{"compound": "amorphous Hf-Lu-Sr-O-N (cation ratio Hf:Lu:Sr = 85:9:6, N/(N+O) = 0.5)", "method": "r2SCAN+rVV10", "remark": "a learned potential made the glass", "harmonic specific heat at 500 K [kJ/(kg K)]": 0.288, "harmonic specific heat at 600 K [kJ/(kg K)]": 0.297}
{"compound": "amorphous Mg50Si50 oxynitride with 40% N", "method": "r2SCAN+rVV10", "remark": "a learned potential made the glass", "harmonic specific heat at 500 K [kJ/(kg K)]": 1.02, "harmonic specific heat at 600 K [kJ/(kg K)]": 1.08}
{"compound": "amorphous Ta–Ni–W–B (38 at.% Ta, 26 at.% Ni, 14 at.% W and 22 at.% B)", "method": "r2SCAN meta-GGA", "remark": "a learned potential made the glass", "harmonic specific heat at 500 K [kJ/(kg K)]": 0.210, "harmonic specific heat at 600 K [kJ/(kg K)]": 0.213}
{"compound": "amorphous Mo–Ni–Ti–Co (55 at.% Mo, 17 at.% Ni, 17 at.% Ti and 11 at.% Co)", "method": "r2SCAN meta-GGA", "remark": "a learned potential made the glass; some cells are partly ordered", "harmonic specific heat at 500 K [kJ/(kg K)]": 0.315, "harmonic specific heat at 600 K [kJ/(kg K)]": 0.317}
{"compound": "amorphous Fe65P21Zr8Ga6", "method": "r2SCAN meta-GGA", "remark": "a learned potential made the glass", "harmonic specific heat at 100 K [kJ/(kg K)]": 0.240, "harmonic specific heat at 150 K [kJ/(kg K)]": 0.326, "harmonic specific heat at 200 K [kJ/(kg K)]": 0.373, "harmonic specific heat at 250 K [kJ/(kg K)]": 0.399, "harmonic specific heat at 300 K [kJ/(kg K)]": 0.415, "harmonic specific heat at 400 K [kJ/(kg K)]": 0.433}
{"compound": "amorphous As–Sb–Te–Se (17 at.% As, 24 at.% Sb, 8 at.% Te and 51 at.% Se)", "method": "r2SCAN+rVV10", "remark": "a learned potential made the glass", "harmonic specific heat at 500 K [kJ/(kg K)]": 0.266, "harmonic specific heat at 600 K [kJ/(kg K)]": 0.267}
{"compound": "amorphous indium zinc tin oxide (In₀.₅₅Zn₀.₂₄Sn₀.₂₁O₁.₄₈₅)", "method": "r2SCAN+rVV10", "remark": "a learned potential made the glass", "harmonic specific heat at 500 K [kJ/(kg K)]": 0.442, "harmonic specific heat at 600 K [kJ/(kg K)]": 0.455}
{"compound": "amorphous Al48Li35Si17 oxide", "method": "r2SCAN+rVV10", "remark": "a learned potential made the glass", "harmonic specific heat at 100 K [kJ/(kg K)]": 0.296, "harmonic specific heat at 150 K [kJ/(kg K)]": 0.495, "harmonic specific heat at 200 K [kJ/(kg K)]": 0.664, "harmonic specific heat at 250 K [kJ/(kg K)]": 0.801, "harmonic specific heat at 300 K [kJ/(kg K)]": 0.911, "harmonic specific heat at 400 K [kJ/(kg K)]": 1.06}
{"compound": "amorphous silicon zirconium oxide (Zr/(Si+Zr) = 0.13)", "method": "r2SCAN+rVV10", "remark": "a learned potential made the glass; the cells have voids", "harmonic specific heat at 500 K [kJ/(kg K)]": 0.869, "harmonic specific heat at 600 K [kJ/(kg K)]": 0.924}
{"compound": "amorphous Hf₀.₇₁Y₀.₁₉Si₀.₁Ox", "method": "r2SCAN+rVV10", "remark": "a learned potential made the glass", "harmonic specific heat at 500 K [kJ/(kg K)]": 0.363, "harmonic specific heat at 600 K [kJ/(kg K)]": 0.376}
{"compound": "amorphous B40H31N29 at 2.009 g/cm³", "method": "r2SCAN+rVV10", "remark": "a learned potential made the glass", "harmonic specific heat at 100 K [kJ/(kg K)]": 0.208, "harmonic specific heat at 150 K [kJ/(kg K)]": 0.398, "harmonic specific heat at 200 K [kJ/(kg K)]": 0.608, "harmonic specific heat at 250 K [kJ/(kg K)]": 0.822, "harmonic specific heat at 300 K [kJ/(kg K)]": 1.03, "harmonic specific heat at 400 K [kJ/(kg K)]": 1.39}
{"compound": "amorphous Si₂B₃ (density 2.282 g/cm³)", "method": "r2SCAN+rVV10", "remark": "a learned potential made the glass", "harmonic specific heat at 500 K [kJ/(kg K)]": 1.17, "harmonic specific heat at 600 K [kJ/(kg K)]": 1.23}
{"compound": "amorphous SiPOx (Si:P = 80:20)", "method": "r2SCAN+rVV10", "remark": "a learned potential made the glass", "harmonic specific heat at 100 K [kJ/(kg K)]": 0.262, "harmonic specific heat at 150 K [kJ/(kg K)]": 0.410, "harmonic specific heat at 200 K [kJ/(kg K)]": 0.535, "harmonic specific heat at 250 K [kJ/(kg K)]": 0.641, "harmonic specific heat at 300 K [kJ/(kg K)]": 0.730, "harmonic specific heat at 400 K [kJ/(kg K)]": 0.869}
{"compound": "amorphous Al-Zr-O-N (cation ratio Al:Zr = 79:21, N/(N+O) = 0.25)", "method": "r2SCAN+rVV10", "remark": "a learned potential made the glass", "harmonic specific heat at 500 K [kJ/(kg K)]": 0.815, "harmonic specific heat at 600 K [kJ/(kg K)]": 0.855}
{"compound": "amorphous Sb50As11Se39", "method": "r2SCAN+rVV10", "remark": "a learned potential made the glass", "harmonic specific heat at 500 K [kJ/(kg K)]": 0.247, "harmonic specific heat at 600 K [kJ/(kg K)]": 0.248}
{"compound": "amorphous Al₀.₂₈Si₀.₂₇K₀.₂₅B₀.₂Ox", "method": "r2SCAN+rVV10", "remark": "a learned potential made the glass", "harmonic specific heat at 500 K [kJ/(kg K)]": 0.974, "harmonic specific heat at 600 K [kJ/(kg K)]": 1.03}
{"compound": "amorphous Nb₀.₃₅Al₀.₀₇Te₀.₅₈Ox", "method": "r2SCAN+rVV10", "remark": "a learned potential made the glass", "harmonic specific heat at 100 K [kJ/(kg K)]": 0.189, "harmonic specific heat at 150 K [kJ/(kg K)]": 0.272, "harmonic specific heat at 200 K [kJ/(kg K)]": 0.334, "harmonic specific heat at 250 K [kJ/(kg K)]": 0.381, "harmonic specific heat at 300 K [kJ/(kg K)]": 0.416, "harmonic specific heat at 400 K [kJ/(kg K)]": 0.462}
{"compound": "amorphous Hf₀.₆₂Nb₀.₂₃Sc₀.₁Zr₀.₀₅Ox", "method": "r2SCAN+rVV10", "remark": "a learned potential made the glass", "harmonic specific heat at 100 K [kJ/(kg K)]": 0.135, "harmonic specific heat at 150 K [kJ/(kg K)]": 0.205, "harmonic specific heat at 200 K [kJ/(kg K)]": 0.259, "harmonic specific heat at 250 K [kJ/(kg K)]": 0.300, "harmonic specific heat at 300 K [kJ/(kg K)]": 0.330, "harmonic specific heat at 400 K [kJ/(kg K)]": 0.369}
{"compound": "amorphous tin gallium indium oxide (Sn₀.₄₆Ga₀.₃₄In₀.₂O₁.₇₃)", "method": "r2SCAN+rVV10", "remark": "a learned potential made the glass", "harmonic specific heat at 500 K [kJ/(kg K)]": 0.471, "harmonic specific heat at 600 K [kJ/(kg K)]": 0.487}
{"compound": "amorphous Al₀.₅₂B₀.₂₅Si₀.₂₃Ox", "method": "r2SCAN+rVV10", "remark": "a learned potential made the glass", "harmonic specific heat at 100 K [kJ/(kg K)]": 0.264, "harmonic specific heat at 150 K [kJ/(kg K)]": 0.428, "harmonic specific heat at 200 K [kJ/(kg K)]": 0.572, "harmonic specific heat at 250 K [kJ/(kg K)]": 0.693, "harmonic specific heat at 300 K [kJ/(kg K)]": 0.794, "harmonic specific heat at 400 K [kJ/(kg K)]": 0.944}
{"compound": "amorphous Hf93Al7 oxynitride with 31% N", "method": "r2SCAN+rVV10", "remark": "a learned potential made the glass", "harmonic specific heat at 500 K [kJ/(kg K)]": 0.309, "harmonic specific heat at 600 K [kJ/(kg K)]": 0.320}
{"compound": "amorphous Mo–Ni–Nb (72 at.% Mo, 16 at.% Ni and 12 at.% Nb)", "method": "r2SCAN meta-GGA", "remark": "a learned potential made the glass; some cells are partly ordered", "harmonic specific heat at 500 K [kJ/(kg K)]": 0.272, "harmonic specific heat at 600 K [kJ/(kg K)]": 0.274}
{"compound": "amorphous Fe55Co22B13Mo10", "method": "r2SCAN meta-GGA", "remark": "a learned potential made the glass", "harmonic specific heat at 500 K [kJ/(kg K)]": 0.435, "harmonic specific heat at 600 K [kJ/(kg K)]": 0.442}
{"compound": "amorphous Fe–Ta–Cu–P (68 at.% Fe, 16 at.% Ta, 7 at.% Cu and 9 at.% P)", "method": "r2SCAN meta-GGA", "remark": "a learned potential made the glass; some cells are partly ordered", "harmonic specific heat at 500 K [kJ/(kg K)]": 0.326, "harmonic specific heat at 600 K [kJ/(kg K)]": 0.329}
{"compound": "amorphous Ni50Ta30B20", "method": "r2SCAN meta-GGA", "remark": "a learned potential made the glass", "harmonic specific heat at 500 K [kJ/(kg K)]": 0.275, "harmonic specific heat at 600 K [kJ/(kg K)]": 0.279}
{"compound": "amorphous zinc indium tin oxide (Zn₀.₄₆In₀.₃₅Sn₀.₁₉O₁.₃₆₅)", "method": "r2SCAN+rVV10", "remark": "a learned potential made the glass", "harmonic specific heat at 100 K [kJ/(kg K)]": 0.186, "harmonic specific heat at 150 K [kJ/(kg K)]": 0.269, "harmonic specific heat at 200 K [kJ/(kg K)]": 0.331, "harmonic specific heat at 250 K [kJ/(kg K)]": 0.376, "harmonic specific heat at 300 K [kJ/(kg K)]": 0.408, "harmonic specific heat at 400 K [kJ/(kg K)]": 0.447}
{"compound": "amorphous Zr-Hf-O (cation ratio Zr:Hf = 61:39)", "method": "r2SCAN+rVV10", "remark": "a learned potential made the glass", "harmonic specific heat at 500 K [kJ/(kg K)]": 0.425, "harmonic specific heat at 600 K [kJ/(kg K)]": 0.439}
{"compound": "amorphous Al-Si-Sr-Hf-O-N (cation ratio Al:Si:Sr:Hf = 38:28:20:14, N/(N+O) = 0.22)", "method": "r2SCAN+rVV10", "remark": "a learned potential made the glass", "harmonic specific heat at 500 K [kJ/(kg K)]": 0.612, "harmonic specific heat at 600 K [kJ/(kg K)]": 0.642}
{"compound": "amorphous Hf-Al-Si-O-N (cation ratio Hf:Al:Si = 70:25:5, N/(N+O) = 0.5)", "method": "r2SCAN+rVV10", "remark": "a learned potential made the glass", "harmonic specific heat at 100 K [kJ/(kg K)]": 0.117, "harmonic specific heat at 150 K [kJ/(kg K)]": 0.174, "harmonic specific heat at 200 K [kJ/(kg K)]": 0.222, "harmonic specific heat at 250 K [kJ/(kg K)]": 0.260, "harmonic specific heat at 300 K [kJ/(kg K)]": 0.288, "harmonic specific heat at 400 K [kJ/(kg K)]": 0.326}
{"compound": "amorphous Si60K21Ca19 oxide", "method": "r2SCAN+rVV10", "remark": "a learned potential made the glass; the cells have voids", "harmonic specific heat at 100 K [kJ/(kg K)]": 0.318, "harmonic specific heat at 150 K [kJ/(kg K)]": 0.460, "harmonic specific heat at 200 K [kJ/(kg K)]": 0.571, "harmonic specific heat at 250 K [kJ/(kg K)]": 0.660, "harmonic specific heat at 300 K [kJ/(kg K)]": 0.732, "harmonic specific heat at 400 K [kJ/(kg K)]": 0.838}
{"compound": "amorphous Zn₀.₅₇Mg₀.₂Ga₀.₁₄Al₀.₀₉Ox", "method": "r2SCAN+rVV10", "remark": "a learned potential made the glass", "harmonic specific heat at 100 K [kJ/(kg K)]": 0.242, "harmonic specific heat at 150 K [kJ/(kg K)]": 0.357, "harmonic specific heat at 200 K [kJ/(kg K)]": 0.447, "harmonic specific heat at 250 K [kJ/(kg K)]": 0.513, "harmonic specific heat at 300 K [kJ/(kg K)]": 0.561, "harmonic specific heat at 400 K [kJ/(kg K)]": 0.623}
{"compound": "amorphous Si₀.₉₃₈C₀.₀₆₂:H (20 at.% H, density 2.280 g/cm³)", "method": "r2SCAN+rVV10", "remark": "a learned potential made the glass; the alloy has partly unmixed", "harmonic specific heat at 500 K [kJ/(kg K)]": 0.938, "harmonic specific heat at 600 K [kJ/(kg K)]": 0.975}